DFT results

Pd₈Pt (I4/mmm, No. 139), Bᵢ (q = 0) defect, 27-atom cell, Pd-rich growth conditions
functional: PBEsol
energy of formation: -0.95 eV

Al₃CdPd₁₂ (Im3̄m, No. 229)
functional: r2SCAN
enthalpy of formation: -0.52 eV atom⁻¹

Zr2WMoS8 (Pmm2), neutral S vacancy (next to 1 W and 2 Zr), 24-atom cell, from the pure elements
functional: PET-MAD-S 1.6 (machine-learned potential)
remark: doubtful: it includes the strain energy of another functional's geometry
energy of formation: 2.79 eV

FeGaHfRu (F4̄3m, No. 216)
functional: SOGGA
DOS within ~0.2 eV of EF: 1.004 states/eV per atom
Fermi velocity averaged over the Fermi surface: 2.155 10⁵ m/s
spin polarization near EF: -76.91 %
maximum local spin moment: 0.852 μ_B